Calculated properties

| Compound | Symmetry | Theory | Result |
|---|---|---|---|
| Al9Ir9Ba2 | P4/nmm, No. 129 | r2SCAN+rVV10 | ΔH_f -0.89 eV per atom |
| TiTa3Ni12 | Fmm2 | r2SCAN | net transport spin polarization along the majority-spin direction 0.00 %; smallest principal value of the plasma frequency tensor 2.70 eV; max. eigenvalue of the ω_p tensor 3.76 eV; ρ_0λ 13.6 10⁻¹⁶ Ω m²; resistivity–mean free path product along the most favorable axis 10.7 10⁻¹⁶ Ω m²; (ρλ)_max (worst axis) 23.7 10⁻¹⁶ Ω m² |